Computed values

DFT-r2SCAN predicts that hexagonal tungsten monocarbide (P$\bar{6}$m2, #187) (structure type WC, [0001] tensile test with a constant 2 GPa equal triaxial tensile prestress, otherwise relaxed, stress and strain zeroed after prestressing) (remark: past the first instability in r2SCAN) has a shortest W-C distance (among the unstrained crystal's neighbours, at the highest stress) of 2.43 Å and a longest W-C distance (among the unstrained crystal's neighbours, at the highest stress) of 2.43 Å.